Q: What does DFT-PBEsol give for the (11-20) surface of GeSiCSn (R3m) (3.7 Å film)?
A: The mean distance to the nearest neighbour is 2.004 Å, the distance between the film's outermost nuclei is 2.891 Å and the shortest distance between two atoms is 1.789 Å.

Q: What does DFT-r2SCAN give for orthorhombic yttrium scandium indium nitride (YScIn2N4) (Pmm2, #25) (remark: doubtful)?
A: The hole mass (harmonic mean over directions) is 0.675 m_e.